Calculated properties

* a-HfO₂ with F coverage of 6.7 nm⁻², surface Hf atom (bonded to 3 O and 3 F, and to O of the adsorbate; 2.7 Å below the adsorbate-free surface's top heavy atom) beside intact adsorbed Mo(CO)6, surface coverage 0.84 nm⁻²: HSE06 ΔSCF on r2SCAN+rVV10 geometries (remark: its lab check passed, but had no case like this; one small patch, and a learned potential made the glass; the surface is metastable, as it has a lower form; its calibration, in a metal, may not carry over; less sure for a transition metal in a compound) EB(Hf 4f7/2) (adsorbate-free surface E_vac = 0, calibrated to one experimental line) 22.75 eV